DFT results

* LuO4S3Sc3 (space group #38): r2SCAN (remark: doubtful: the cell and its end members may not have kept one structure) alloy formation enthalpy from the Amm2 parent compounds Lu4S3O4 and Sc4S3O4 17.46 meV/atom
* Lu2O4S3Sc2 (space group #38): optB86b-vdW (remark: doubtful: it includes the strain energy of another functional's geometry) alloy formation enthalpy from the Amm2 parent compounds Lu4S3O4 and Sc4S3O4 -1.032 meV/atom